First-principles data

formula; case; method; remark; B 1s CLS in the initial-state approximation, relative to B bonded to 3 F in an isolated BF3 molecule [eV]
bare AlN(10-10); "B atom (in BF2; bonded to 2 F, and to N of the surface) of reacted BF3 (split into BF2 (on Al and N) and F (on Al)), coverage 1.08 per nm²"; r2SCAN ΔSCF on r2SCAN+rVV10 geometries; "not checked against measurements; other products may be lower"; -0.81